Calculated properties

Ag₅In₂F₁₂ [C2/m] | r2SCAN | EFG tensor eigenvalue V_zz for In: 10.1 ×10²¹ V/m² | asymmetry parameter of the electric field gradient at In: 0.61 | magnitude of C_Q(In): 188 MHz | highest NQR transition frequency for In: 30.4 MHz
FrKHfO₃ [Cmcm] | r2SCAN | EFG tensor eigenvalue V_zz for Fr: 27.6 ×10²¹ V/m² | asymmetry parameter of the electric field gradient at Fr: 0.45 | EFG tensor eigenvalue V_zz for K: -2.18 ×10²¹ V/m² | asymmetry parameter of the electric field gradient at K: 0.44 | magnitude of C_Q(K): 3.18 MHz | highest NQR transition frequency for K: 1.64 MHz
Cu₂C₄N₂H₄SI₂ [P1̄] | r²SCAN+rVV10 | EFG tensor eigenvalue V_zz for S: 18.9 ×10²¹ V/m² | asymmetry parameter of the electric field gradient at S: 0.41 | magnitude of C_Q(S): 31.8 MHz | highest NQR transition frequency for S: 16.3 MHz
La₅Sn₂Si₂ [Cmce] | r2SCAN | EFG tensor eigenvalue V_zz for Sn: 10.5 ×10²¹ V/m² | asymmetry parameter of the electric field gradient at Sn: 0.31 | EFG tensor eigenvalue V_zz for Si: 3.47 ×10²¹ V/m² | asymmetry parameter of the electric field gradient at Si: 0.18
RbHgClF2 [P4/mmm] | r2SCAN | EFG tensor eigenvalue V_zz for Rb: 2.34 ×10²¹ V/m² | asymmetry parameter of the electric field gradient at Rb: 0.00 | magnitude of C_Q(Rb): 7.56 MHz | highest NQR transition frequency for Rb: 3.78 MHz | EFG tensor eigenvalue V_zz for Cl: 15.0 ×10²¹ V/m² | asymmetry parameter of the electric field gradient at Cl: 0.00
BaSrRu₂Ge₂ [P4mm] | r2SCAN | EFG tensor eigenvalue V_zz for Ba: -3.43 ×10²¹ V/m² | asymmetry parameter of the electric field gradient at Ba: 0.00 | magnitude of C_Q(Ba): 19.5 MHz | highest NQR transition frequency for Ba: 9.77 MHz | EFG tensor eigenvalue V_zz for Sr: -0.12 ×10²¹ V/m² | asymmetry parameter of the electric field gradient at Sr: 0.00
TlCu₄S₃ [P4/mmm] | r2SCAN | EFG tensor eigenvalue V_zz for Tl: 0.80 ×10²¹ V/m² | asymmetry parameter of the electric field gradient at Tl: 0.00 | EFG tensor eigenvalue V_zz for Cu: -3.75 ×10²¹ V/m² | asymmetry parameter of the electric field gradient at Cu: 0.21 | magnitude of C_Q(Cu): 19.9 MHz | highest NQR transition frequency for Cu: 10.0 MHz
Fr2Rh3O4 [Fmmm] | r2SCAN | EFG tensor eigenvalue V_zz for Fr: 14.7 ×10²¹ V/m² | asymmetry parameter of the electric field gradient at Fr: 0.25 | EFG tensor eigenvalue V_zz for O: -2.13 ×10²¹ V/m² | asymmetry parameter of the electric field gradient at O: 0.03 | magnitude of C_Q(O): 1.32 MHz | highest NQR transition frequency for O: 0.396 MHz
Na₃La₂NpSe₆ [C2/m] | r²SCAN+rVV10 | EFG tensor eigenvalue V_zz for La: 3.61 ×10²¹ V/m² | asymmetry parameter of the electric field gradient at La: 0.04 | magnitude of C_Q(La): 18.0 MHz | highest NQR transition frequency for La: 3.85 MHz
CaYV₂O₆ [Pc] | r²SCAN+U | EFG tensor eigenvalue V_zz for Ca: -2.24 ×10²¹ V/m² | asymmetry parameter of the electric field gradient at Ca: 0.24 | magnitude of C_Q(Ca): 2.21 MHz | highest NQR transition frequency for Ca: 0.470 MHz | EFG tensor eigenvalue V_zz for Y: -6.74 ×10²¹ V/m² | asymmetry parameter of the electric field gradient at Y: 0.40
Sc₃CSb [Pm3̄m] | r2SCAN | EFG tensor eigenvalue V_zz for Sc: -12.0 ×10²¹ V/m² | asymmetry parameter of the electric field gradient at Sc: 0.00 | magnitude of C_Q(Sc): 63.7 MHz | highest NQR transition frequency for Sc: 13.7 MHz | EFG tensor eigenvalue V_zz for C: 0.00 ×10²¹ V/m² | EFG tensor eigenvalue V_zz for Sb: 0.00 ×10²¹ V/m²
Ni₃RhSi₂ [Pmc2₁] | r2SCAN | EFG tensor eigenvalue V_zz for Rh: -1.50 ×10²¹ V/m² | asymmetry parameter of the electric field gradient at Rh: 0.67
LaTaGe₃ [P6₃/mmc] | r2SCAN | EFG tensor eigenvalue V_zz for La: -0.27 ×10²¹ V/m² | asymmetry parameter of the electric field gradient at La: 0.00 | magnitude of C_Q(La): 1.36 MHz | highest NQR transition frequency for La: 0.291 MHz | EFG tensor eigenvalue V_zz for Ta: -17.4 ×10²¹ V/m² | asymmetry parameter of the electric field gradient at Ta: 0.00
Zr₂CuSi₄ [Cmcm] | r2SCAN | EFG tensor eigenvalue V_zz for Cu: 1.10 ×10²¹ V/m² | asymmetry parameter of the electric field gradient at Cu: 0.00 | magnitude of C_Q(Cu): 5.86 MHz | highest NQR transition frequency for Cu: 2.93 MHz
ScNiAl4 [Pmma] | r2SCAN | EFG tensor eigenvalue V_zz for Sc: 2.65 ×10²¹ V/m² | asymmetry parameter of the electric field gradient at Sc: 0.52 | magnitude of C_Q(Sc): 14.1 MHz | highest NQR transition frequency for Sc: 2.93 MHz | EFG tensor eigenvalue V_zz for Ni: 2.01 ×10²¹ V/m² | asymmetry parameter of the electric field gradient at Ni: 0.48
KMgScS₃ [P2₁/m] | r²SCAN+rVV10 | EFG tensor eigenvalue V_zz for K: -0.55 ×10²¹ V/m² | asymmetry parameter of the electric field gradient at K: 0.59 | magnitude of C_Q(K): 0.805 MHz | highest NQR transition frequency for K: 0.425 MHz | EFG tensor eigenvalue V_zz for Mg: 1.03 ×10²¹ V/m² | asymmetry parameter of the electric field gradient at Mg: 0.50